Computed values

DFT-r2SCAN predicts that Y2Th2SbAs3 (space group R-3m) has a volume of 27.2 Å³/atom.

DFT-HSE06 predicts that Cs<sub>3</sub>AuSn<sub>4</sub> (space group Pmmn, orthorhombic) has a calculated band gap of 1.07 eV.

r²SCAN+rVV10 gives Cs<sub>2</sub>Cu<sub>2</sub>TiSe<sub>4</sub> (space group P4<sub>2</sub>/mcm, tetragonal) a net magnetic moment of 0.00 μB/atom.

r²SCAN+rVV10 predicts that TlInTe (space group P-3m1, trigonal) has a density of 7.64 g/cm³, a cohesive energy of 2.79 eV/atom and a states at Fermi level of 0.22 per eV per atom.

r²SCAN, of the electrons alone, at long wavelengths gives BaTb<sub>2</sub>ZnO<sub>5</sub> (space group Pnma, orthorhombic) a refractive index of 2.062 and a birefringence of 0.023.

DFT-r2SCAN gives Heusler LuCu<sub>2</sub>In a formation energy of -0.35 eV/atom.

DFT-r2SCAN predicts that ZrN<sub>2</sub> (space group I4/mcm, tetragonal) has a volume of 10.0 Å³/atom.

DFT-r2SCAN predicts that Tl<sub>3</sub>NbTe<sub>4</sub> (space group I-43m, cubic) has a density of 6.84 g/cm³, an energy above competing phases of 0 meV/atom and a cohesive energy of 3.14 eV/atom.